crystal, space group, system, theory, remark, result
"reactant-side complex (gas-phase protolysis, MoCl5 + CH3OH → Mo(CH3O)Cl4 + HCl)", -, doublet state, ωB97X-D3(BJ), -, scissile Mo–Cl bond distance 2.31 Å; bond order (Mayer) of the Mo–Cl bond broken on going from reactants to products 1.05; scissile H–O bond distance 0.97 Å; bond order (Mayer) of the H–O bond broken on going from reactants to products 0.93; d(Mo–O) for the bond formed by the reaction 2.29 Å; Mayer bond order of the Mo–O bond formed in the reaction 0.32
polar orthorhombic (Pca21) HfO2 with Sc on 12.5% of the cation sites and Ta on 12.5% of the cation sites, -, "zero stress, single Hf24Sc4Ta4O64 SQS, lowest-energy unconstrained switching path found, 32 f.u. reversed", HSE06 on r2SCAN+rVV10 geometries, -, calculated VBM–CBM gap (at the transition state) 5.24 eV
the gas-phase dissociative ionization e⁻ + BMe(NH2) → BMe + NH2⁺ + 2 e⁻, -, -, r2SCAN-D4//ωB97X-D3(BJ), not checked against measurements, thermochemical onset at 0 K 15.92 eV
monoclinic HfO2, P21/c, "lithium-for-hafnium substitution, q = -3", PBEsol, -, shortest Li–O interatomic distance 1.93 Å; Li–O distance to the 2nd nearest O atom 2.02 Å; distance between Li and its 3rd closest O neighbor 2.15 Å; distance between Li and its 4th closest O neighbour 2.29 Å; distance between Li and its 5th closest O neighbour 2.38 Å; distance between Li and its 6th closest O neighbour 2.48 Å
bare (2×1) surface of three epitaxial Ge layers on Si(001), -, "reaction PH3(g) → PH2* + H* (dissociative adsorption) at the two atoms of one dimer (bare Ge and bare Ge), cell cross-section 2.36 nm² parallel to the surface", transition-state theory on HSE06-D3(BJ)//r2SCAN+rVV10, r2SCAN+rVV10 missed its lab check on barriers, "log k (base 10, s⁻¹) referenced to the adsorbed state, T = 800 °C 7.7; log k (base 10, s⁻¹) referenced to the adsorbed state, T = 1000 °C 8.4"
amorphous In-Ga-Zn oxide (In:Ga:Zn = 2:3:1), -, "O atom (neighbours Ga at 1.85 Å (which has 4 O), Ga at 1.91 Å (4 O), In at 2.29 Å (5 O); 1.82 Å from the defect) at an O vacancy (charge +2; the missing O was bonded to 1 In, 2 Ga and 1 Zn; nearest metals Ga at 1.9 Å, Ga at 2.2 Å, Zn at 2.3 Å, In at 2.7 Å and Ga at 3.0 Å)", LAK ΔSCF on r2SCAN geometries, "not checked against measurements; a learned potential made the glass; without the cell's charged background, about 0.2 eV higher per unit of positive charge", "O 1s chemical shift in binding energy, referenced to the average of all O sites in the defect-free film 0.81 eV"
beta-Si3N4, P63/m, "titanium interstitial, charge 0, spin 1, about Ci symmetry, nucleus: Si with 4 N at 1.74 to 1.76 Å, 2.71 Å from the atom with the most spin, mean of 2 alike", HSE06, this charge is never the stable one, ∫(ρ↑ − ρ↓) dV over the atom's Voronoi cell -0.017 electrons; s contribution to the site's PAW-sphere spin magnetisation -0.003 electrons; local p-channel spin population (PAW-sphere projection) -0.006 electrons; atomic d spin population ρd (PAW sphere) -0.003 electrons
ordered Sc0.125Al0.875N, Cm, "gallium-for-aluminum substitution, atomically ordered alloy, substitution at the 2a Wyckoff site, 4 neighbouring N atoms, average site–N distance 1.91 Å", r2SCAN with HSE06 band edges, -, only thermodynamically stable charge state 0.00 e
"a-InGaZnO4 (low density, 4.75 g/cc)", -, "O atom (bonded to 3 In; 3.04 Å from the defect) at interstitial H (charge -1; as a hydroxyl; nearest metals Zn at 2.6 Å, In at 2.8 Å, In at 2.8 Å, Zn at 2.9 Å and Zn at 3.1 Å)", r2SCAN, "such values missed their lab check; a learned potential made the glass; it may ionize in a larger cell; metals trap two of the electrons, and in HSE06 such forms are almost never as stable as charge +1", ¹⁷O quadrupolar coupling constant C_Q 5.77 MHz; electric field gradient asymmetry parameter 0.50
wurtzite GaN, P63mc, "Ni on Ga's site, charge -1, spin 1, about C1 symmetry, nucleus: N with 3 Ga at 1.90 to 1.92 Å and 1 Ni at 2.01 Å, 2.01 Å from the atom with the most spin, the higher in isotropic coupling's size of 2 such", HSE06, -, ¹⁴N HFC principal value Aii (lowest in magnitude) 6.42 MHz; ¹⁴N A-tensor eigenvalue of intermediate magnitude 6.93 MHz; A(¹⁴N) principal value (largest in magnitude) 11.9 MHz; part of the ¹⁴N hyperfine constant a_iso due to core-electron spin polarization -1.39 MHz
"slab model of the monoclinic ZrO2 (-111) surface (P21/c, free-standing, 5 cation layers)", -, "HF adsorbed on both faces, 4 per 44 Å² on each", r2SCAN+rVV10, not checked against measurements, "bulk-referenced out-of-plane strain between cation planes 1 and 2 (labeled from the surface, two-face average) 0.9 %; bulk-referenced out-of-plane strain between cation planes 2 and 3 (labeled from the surface, two-face average) 0.5 %"
reaction BH3* + Cl* → BH2* + HCl* on the Ru(0001) surface, -, -, RPBE//rev-vdW-DF2, not checked against measurements, reaction energy at infinite separation of the adsorbed species 1.91 eV
second saddle point along the reaction coordinate for Si–O cleavage by HF2⁻ in water (SiO2 modeled as a SiF3-OSi(OH)3 cluster), -, "3 further explicit waters, etchant at 1 mol/L, associative path; at this point: Si-F forms and H transfer", ωB97M-V/SMD//B3LYP-D4, -, WBI(Si–O_leaving) 0.63; IAO atomic charge at the Si centre 2.03 e; net atomic charge of the leaving O from IAO population analysis -1.03 e; Wiberg index for the partially formed Si-F bond 0.09
polar orthorhombic (Pca21) HfO2 with Ce on 6.25% of the cation sites, -, "(001)-oriented film at +2% biaxial strain, single Hf30Ce2O64 special quasirandom structure, lowest unconstrained polarization-switching path found for 32 formula units", r2SCAN, not checked against measurements; the path passes a structure below both polar states; its saddle is one of uniform reversal, ferroelectric switching barrier 10.6 meV per formula unit
4-cation-layer free-standing (0001) slab of hexagonal wurtzite AlN (P63mc), -, "2×2 cell, with 1 × (N³⁻ added on the positive face and N³⁻ taken off on the negative face) per 33 Å² cell", r2SCAN+rVV10, "not checked against measurements; unsure, as the film's gap is nearly or fully closed in r2SCAN+rVV10; rough", energy of an S = 1 state with respect to the S = 0 state 0.7 eV
the aqueous reaction H2O + Si(OH)(OSiH3)2(NHSiH3) → SiH3(NH2) + Si(OH)2(OSiH3)2, -, "undissociated molecules at 1 mol/L in pure water, no explicit solvent", ωB97M-V/SMD//B3LYP-D4, checked against only a few measurements, ΔrG(25 °C) -36.1 kJ mol⁻¹; ΔE_rxn (electronic) -17.5 kJ mol⁻¹